First-principles data

- LaLuO3 [P3m1], -0.75% biaxial strain in the (0001) plane: PW91 energy difference ΔE with respect to the unstrained lattice 1.481 meV/atom, average in-plane stress (tensile positive) -2.006 GPa
- TiSn2SSe5 [P3m1], +3% uniaxial strain along [11-20], other dimensions held: DFT-LDA energy difference ΔE with respect to the unstrained lattice 7.365 meV/atom, uniaxial stress σ (positive in tension) 3.383 GPa